Calculated properties

## Sc2Ge2Te5 in P-3m1, neutral Ge_i, 36-atom host supercell, chemical potentials taken from the elemental phases
LDA results
remark: doubtful: it includes the strain energy of another functional's geometry
formation energy E_f: 0.90 eV

## B4PN3 in P-43m
PET-MAD-S 1.6 (machine-learned potential) results
heat of formation: -0.61 eV atom⁻¹